Simulation summary

| compound | symmetry | case | functional | result |
|---|---|---|---|---|
| orthorhombic AlMn$_3$B$_4$ | Pmmm | -1% biaxial strain parallel to (001) | r2SCAN+rVV10 | density of states within about 0.2 eV of the Fermi energy 0.542 states/eV per atom; DOS spin polarization near E$_F$ -48.50 %; largest local magnetic moment (spin contribution) 2.367 Bohr magnetons |
| Mo4AgGeC2 | P-6m2 | - | DFT-PBEsol | density of states within about 0.2 eV of the Fermi energy 0.547 states/eV per atom; Hill shear modulus 83.73 GPa; Young's modulus E in the Hill approximation 221.9 GPa; elastic tensor component C$_{11}$ 334.6 GPa; elastic tensor component C$_{12}$ 123.1 GPa; elastic tensor component C$_{13}$ 170.2 GPa |